Calculated properties

Task: estimate the rVV10 result for VZrCN (space group R3m, no. 160).
Answer: density of electronic states g(E) within roughly 0.2 eV on either side of the Fermi level 0.464 states/eV per atom and average Fermi velocity 3.863 10⁵ m/s

Task: estimate the HSE06 result for Ti4Al3 (space group P6/mmm) (+2% uniaxial strain along [11-20], other dimensions held).
Answer: density of electronic states g(E) within roughly 0.2 eV on either side of the Fermi level 0.397 states/eV per atom, ΔE vs. the undeformed cell 5.315 meV per atom and uniaxial stress (tension positive) 5.135 GPa

Q: What does TM give for Co₃Pd₂Pt₃ (space group P3m1, no. 156)?
A: The density of electronic states g(E) within roughly 0.2 eV on either side of the Fermi level is 1.002 states/eV per atom, the near-EF spin polarization is -59.75 % and the highest spin moment of any atom is 2.040 Bohr magnetons.

Q: What does PBEsol give for Nd₂FeRhO₆ (space group P4/mmm, no. 123)?
A: The density of electronic states g(E) within roughly 0.2 eV on either side of the Fermi level is 1.861 states/eV per atom, the near-EF spin polarization is 65.81 % and the highest spin moment of any atom is 3.038 Bohr magnetons.

Q: What does r²SCAN+rVV10 give for Mo₂PtS₆ (space group P3̄m1, no. 164) (on the lattice of Zr2PtS6)?
A: The density of electronic states g(E) within roughly 0.2 eV on either side of the Fermi level is 0.538 states/eV per atom.

Task: estimate the LDA result for Mn₂NiIn₃ (space group P4/mmm, no. 123) (+3% biaxial strain in the (110) plane).
Answer: density of electronic states g(E) within roughly 0.2 eV on either side of the Fermi level 0.687 states/eV per atom, near-EF spin polarization -8.28 % and highest spin moment of any atom 2.872 Bohr magnetons

Task: estimate the r2SCAN result for TiWAlC (space group P-6m2) (-0.5% uniaxial strain along [1-100]).
Answer: density of electronic states g(E) within roughly 0.2 eV on either side of the Fermi level 0.552 states/eV per atom, ΔE vs. the undeformed cell 0.306 meV per atom and uniaxial stress (tension positive) -1.464 GPa

Task: estimate the GAM result for In₃Al₂N₄As (space group Imm2, no. 44).
Answer: density of electronic states g(E) within roughly 0.2 eV on either side of the Fermi level 0.085 states/eV per atom

Q: What does LAK give for cubic TiC (+1% uniaxial strain along [110], other dimensions held)?
A: The density of electronic states g(E) within roughly 0.2 eV on either side of the Fermi level is 0.119 states/eV per atom.

Q: What does TPSS give for CaRhAs (space group P4₂/mmc, no. 131)?
A: The density of electronic states g(E) within roughly 0.2 eV on either side of the Fermi level is 0.686 states/eV per atom.

Task: estimate the revTPSS result for PbZn₂SnSe₄ (space group Pmmm, no. 47).
Answer: density of electronic states g(E) within roughly 0.2 eV on either side of the Fermi level 0.212 states/eV per atom

Q: What does WC give for A15 Nb3Sn (space group Pm-3n) (+3% biaxial strain in the (001) plane)?
A: The density of electronic states g(E) within roughly 0.2 eV on either side of the Fermi level is 1.223 states/eV per atom.

Task: estimate the HSE06 result for Ti₂NbMoSi₄ (space group Pmmm, no. 47).
Answer: density of electronic states g(E) within roughly 0.2 eV on either side of the Fermi level 0.359 states/eV per atom

Task: estimate the r2SCAN result for MnNi₅Al₄ (space group P4/mmm, no. 123).
Answer: density of electronic states g(E) within roughly 0.2 eV on either side of the Fermi level 0.448 states/eV per atom, near-EF spin polarization -15.67 % and highest spin moment of any atom 3.630 Bohr magnetons

Q: What does WC give for ZrAu₄ (space group I4/m, no. 87)?
A: The density of electronic states g(E) within roughly 0.2 eV on either side of the Fermi level is 0.387 states/eV per atom.

Task: estimate the AM05 result for AgCu (space group P4/mmm) (+2% uniaxial strain along [100]).
Answer: density of electronic states g(E) within roughly 0.2 eV on either side of the Fermi level 0.288 states/eV per atom and average Fermi velocity 11.79 10⁵ m/s

Q: What does PBEsol give for WMoO₆ (space group P4/mmm, no. 123)?
A: The density of electronic states g(E) within roughly 0.2 eV on either side of the Fermi level is 0.188 states/eV per atom.

Q: What does r2SCAN give for Ti₂Cu₃Al (space group Cmmm, no. 65)?
A: The density of electronic states g(E) within roughly 0.2 eV on either side of the Fermi level is 0.564 states/eV per atom, the near-EF spin polarization is 20.32 % and the highest spin moment of any atom is 0.715 Bohr magnetons.

Q: What does TPSS give for bcc Cr (+1% biaxial strain in the (001) plane)?
A: The density of electronic states g(E) within roughly 0.2 eV on either side of the Fermi level is 0.692 states/eV per atom, the average Fermi velocity is 5.304 10⁵ m/s, the ΔE vs. the undeformed cell is 3.925 meV per atom and the mean in-plane normal stress in the tension-positive convention is 5.640 GPa.

Task: estimate the BLYP result for La₃RhCd₃Sn₂ (space group P6̄2m, no. 189) (on the lattice of La3RhIn3Sn2).
Answer: density of electronic states g(E) within roughly 0.2 eV on either side of the Fermi level 0.661 states/eV per atom

Q: What does HISS+SOC give for 2H-TaSe2 (space group P63/mmc) (-2% uniaxial strain along [11-20])?
A: The density of electronic states g(E) within roughly 0.2 eV on either side of the Fermi level is 0.446 states/eV per atom.

Q: What does PBEsol give for Ti₈Ge (space group I4/mmm, no. 139) (+2% uniaxial strain along [110], other dimensions held)?
A: The density of electronic states g(E) within roughly 0.2 eV on either side of the Fermi level is 1.242 states/eV per atom, the ΔE vs. the undeformed cell is 3.217 meV per atom and the uniaxial stress (tension positive) is 3.181 GPa.

Q: What does LDA (VWN) give for Y₂Al₃Si₂ (space group C2/m, no. 12)?
A: The density of electronic states g(E) within roughly 0.2 eV on either side of the Fermi level is 0.302 states/eV per atom.

Q: What does r2SCAN give for TiCu₅As (space group P4/mmm, no. 123) (on the lattice of TiNi5As)?
A: The density of electronic states g(E) within roughly 0.2 eV on either side of the Fermi level is 0.597 states/eV per atom.